{"formula": "(benzene)(1,3-cyclohexadiene)ruthenium adsorbed on bare W(110)", "case": "coverage 0.88 per nm², intact", "xc": "rev-vdW-DF2", "remark": "partly dissociated, with a bond stretched by over 18%", "shortest Ru_ads–W_surf bond distance [Å]": 2.63}